Calculated properties

[transition-state theory on optB88-vdW//r2SCAN+rVV10] amorphous Si3N4 with 4.3 NH2 and 4.3 NH per nm², reaction N-H* + Ru(C6H6)(chd) → N-Ru(C6H6)(chd·H)* (Ru(C6H6)(chd) = (benzene)(1,3-cyclohexadiene)ruthenium) at a full inhibitor layer of acetylacetone (enol) (bound by Hacac + NH2* → C5H7O2* + NH3; 3.4 per nm²), 1.16 nm² cell, gas at 10 Pa (remark: not checked against measurements; from a constrained structure, not a true saddle; its edge-sharing tetrahedra may be unusually reactive; one patch of a glass that a learned potential made; the final products' energy is unknown; the slab has a lower form; with estimated vibrations): log10 of the net rate per site in s⁻¹ at 150 °C, for this reaction in the absence of competing ones = -63.4, log10 of the net rate per site in s⁻¹ at 250 °C, for this reaction in the absence of competing ones = -51.4, log10 of the net rate per site in s⁻¹ at 350 °C, for this reaction in the absence of competing ones = -43.3
[transition-state theory on r2SCAN+rVV10] amorphous TiO2 with 4.1×10¹⁴ OH/cm², reaction O-H* + MoO2Cl2 → O-MoO2Cl* + HCl at a full inhibitor layer of ethanol (bound by EtOH + OH* → C2H5O* + H2O; 4.1 per nm²), less one molecule per cell,, 1.46 nm² cell, gas at 10 Pa (remark: not checked against measurements; from a constrained structure, not a true saddle; one patch of a glass that a learned potential made; the products lie above the transition state; with estimated vibrations): log10 of the net rate per site in s⁻¹ at 250 °C, for this reaction in the absence of competing ones = -0.5, log10 of the net rate per site in s⁻¹ at 400 °C, for this reaction in the absence of competing ones = 0.6, log10 of the net rate per site in s⁻¹ at 550 °C, for this reaction in the absence of competing ones = 0.7
[transition-state theory on HSE06-D3(BJ)//r2SCAN+rVV10] amorphous SiO2 with 4.1 OH per nm², reaction O-H* + Ru(dmpd)2 → O-Ru(dmpd)* + Hdmpd (Ru(dmpd)2 = bis(2,4-dimethylpentadienyl)ruthenium) at a full inhibitor layer of acetic acid (bound by AcOH + OH* → C2H3O2* + H2O; 3.4 per nm²), less one molecule per cell,, 1.45 nm² cell, gas at 10 Pa (remark: not checked against measurements; a lower path may exist; a spectator ligand has slipped on or left its metal; an unconfirmed saddle; one patch of a glass that a learned potential made; the separated products may be too high; the slab has a lower form; with estimated vibrations): log10 of the net rate per site in s⁻¹ at 150 °C, for this reaction in the absence of competing ones = -19.0, log10 of the net rate per site in s⁻¹ at 250 °C, for this reaction in the absence of competing ones = -15.6, log10 of the net rate per site in s⁻¹ at 350 °C, for this reaction in the absence of competing ones = -13.4
[transition-state theory on optB88-vdW//r2SCAN+rVV10] clean Ru(0001), reaction [C2H5O]* + Ru(EtCp)2 → EtCp* + [C2H5O]Ru(EtCp) (Ru(EtCp)2 = bis(ethylcyclopentadienyl)ruthenium) at a full inhibitor layer of ethanol (bound by EtOH → C2H5O* + ½ H2; 5.7 per nm²), less one molecule per cell,, 1.57 nm² cell, gas at 10 Pa (remark: not checked against measurements; from a constrained structure, not a true saddle; the separated products may be too high; with estimated vibrations): log10 of the net rate per site in s⁻¹ at 150 °C, for this reaction in the absence of competing ones = -25.0, log10 of the net rate per site in s⁻¹ at 250 °C, for this reaction in the absence of competing ones = -20.5, log10 of the net rate per site in s⁻¹ at 350 °C, for this reaction in the absence of competing ones = -17.5
[transition-state theory on optB88-vdW//r2SCAN+rVV10] pristine TiN(100), reaction [C2H6N]* + Mo(C6H6)2 → [C2H6N]Mo(C6H6)* + C6H6 at a full inhibitor layer of bis(dimethylamino)dimethylsilane (bound by SiMe2(NMe2)2 → SiC4H12N* + C2H6N*; 1.1 per nm²), less one molecule per cell,, 1.78 nm² cell, gas at 10 Pa (remark: not checked against measurements; a structure isn't fully relaxed; from a constrained structure, not a true saddle; its electronic state is in doubt; with estimated vibrations): log10 of the net rate per site in s⁻¹ at 150 °C, for this reaction in the absence of competing ones = -15.9, log10 of the net rate per site in s⁻¹ at 250 °C, for this reaction in the absence of competing ones = -12.8, log10 of the net rate per site in s⁻¹ at 350 °C, for this reaction in the absence of competing ones = -10.7
[transition-state theory on optB88-vdW//r2SCAN+rVV10] clean W(110), reaction [C4H7O]* + Ru(EtCp)2 → EtCp* + [C4H7O]Ru(EtCp)* (Ru(EtCp)2 = bis(ethylcyclopentadienyl)ruthenium) at a full inhibitor layer of butanal (bound by butanal → C4H7O* + ½ H2; 4.0 per nm²), 1.48 nm² cell, gas at 10 Pa (remark: not checked against measurements; from a constrained structure, not a true saddle; the final products' energy is unknown; with estimated vibrations): log10 of the net rate per site in s⁻¹ at 150 °C, for this reaction in the absence of competing ones = -56.9, log10 of the net rate per site in s⁻¹ at 250 °C, for this reaction in the absence of competing ones = -46.4, log10 of the net rate per site in s⁻¹ at 350 °C, for this reaction in the absence of competing ones = -39.2
[transition-state theory on rev-vdW-DF2//r2SCAN+rVV10] clean Cu(111), reaction C4H10N* → C4H9N + H* at a full inhibitor layer of butylamine (bound by BuNH2 → C4H10N* + ½ H2; 6.1 per nm²), 1.48 nm² cell (remark: r2SCAN+rVV10 missed its lab check on layers' densities and losses): log10 of the net rate per site in s⁻¹ at 150 °C, for this reaction in the absence of competing ones = 1.8, log10 of the net rate per site in s⁻¹ at 250 °C, for this reaction in the absence of competing ones = 4.0, log10 of the net rate per site in s⁻¹ at 350 °C, for this reaction in the absence of competing ones = 5.5, log10 of the net rate per site in s⁻¹ at 450 °C, for this reaction in the absence of competing ones = 6.6
[transition-state theory on r2SCAN+rVV10] clean Co(0001), reaction Hf(NO3)4 → HfN4O12* (with its ring open), 0.84 nm² cell, gas at 10 Pa (remark: this method missed its lab check on sticking probabilities; a lower path may exist; a lower, reacted state exists): log10 of the net rate per site in s⁻¹ at 150 °C, for this reaction in the absence of competing ones = 4.1, log10 of the net rate per site in s⁻¹ at 250 °C, for this reaction in the absence of competing ones = 4.0, log10 of the net rate per site in s⁻¹ at 350 °C, for this reaction in the absence of competing ones = 4.0, log10 of the net rate per site in s⁻¹ at 450 °C, for this reaction in the absence of competing ones = 4.0
[transition-state theory on HSE06-D3(BJ)//r2SCAN+rVV10] amorphous HfO2 with 6.7×10¹⁴ OH/cm², reaction [C4H9N]H* + Hf(NMe2)4 → [C4H9N]Hf(NMe2)3* + HNMe2 (Hf(NMe2)4 = tetrakis(dimethylamido)hafnium) at a full inhibitor layer of butylamine (bound by BuNH2 + OH* → C4H10N* + H2O; 4.2 per nm²), 1.19 nm² cell, gas at 10 Pa (remark: not checked against measurements; one patch of a glass that a learned potential made; with estimated vibrations): log10 of the net rate per site in s⁻¹ at 150 °C, for this reaction in the absence of competing ones = -30.8, log10 of the net rate per site in s⁻¹ at 250 °C, for this reaction in the absence of competing ones = -26.4, log10 of the net rate per site in s⁻¹ at 350 °C, for this reaction in the absence of competing ones = -23.4
[transition-state theory on optB88-vdW//r2SCAN+rVV10] clean Mo(110), reaction Mo(PhEt)2 → C16H19Mo* + H* (by C-H scission; Mo(PhEt)2 = bis(ethylbenzene)molybdenum) at a full inhibitor layer of aniline (bound by aniline → C6H6N* + ½ H2; 2.6 per nm²), 1.54 nm² cell, gas at 10 Pa (remark: not checked against measurements; a by-product's leaving isn't counted; a spectator ligand has slipped on or left its metal; a structure isn't fully relaxed; an unconfirmed saddle; other bonds change too; the inhibitors move aside, over an unknown barrier; with estimated vibrations): log10 of the net rate per site in s⁻¹ at 150 °C, for this reaction in the absence of competing ones = -15.8, log10 of the net rate per site in s⁻¹ at 250 °C, for this reaction in the absence of competing ones = -13.2, log10 of the net rate per site in s⁻¹ at 350 °C, for this reaction in the absence of competing ones = -11.4
[transition-state theory on r2SCAN+rVV10] amorphous Al2O3 with 7.2 OH per nm², reaction [CH3O3S]* + MoO2Cl2 → Cl* + [CH3O3S]MoO2Cl at a full inhibitor layer of methanesulfonic acid (bound by MeSO3H + OH* → CH3SO3* + H2O; 3.6 per nm²), less one molecule per cell,, 1.11 nm² cell, gas at 10 Pa (remark: not checked against measurements; one patch of a glass that a learned potential made; the slab has a lower form; with estimated vibrations): log10 of the net rate per site in s⁻¹ at 250 °C, for this reaction in the absence of competing ones = -6.1, log10 of the net rate per site in s⁻¹ at 400 °C, for this reaction in the absence of competing ones = -4.8, log10 of the net rate per site in s⁻¹ at 550 °C, for this reaction in the absence of competing ones = -4.0
[transition-state theory on ωB97M-V//r2SCAN+rVV10] amorphous Si2N2O with 1.7 NH2, 3.4 OH and 3.4 NH per nm², reaction O-H* + SnCl4 → O-SnCl3* + HCl, 1.18 nm² cell, gas at 10 Pa (remark: r2SCAN+rVV10 missed its lab check on sticking probabilities; its edge-sharing tetrahedra may be unusually reactive; one patch of a glass that a learned potential made; the slab has a lower form; with estimated vibrations): log10 of the net rate per site in s⁻¹ at 150 °C, for this reaction in the absence of competing ones = 1.0, log10 of the net rate per site in s⁻¹ at 250 °C, for this reaction in the absence of competing ones = 0.7, log10 of the net rate per site in s⁻¹ at 350 °C, for this reaction in the absence of competing ones = 0.3, log10 of the net rate per site in s⁻¹ at 450 °C, for this reaction in the absence of competing ones = 0.0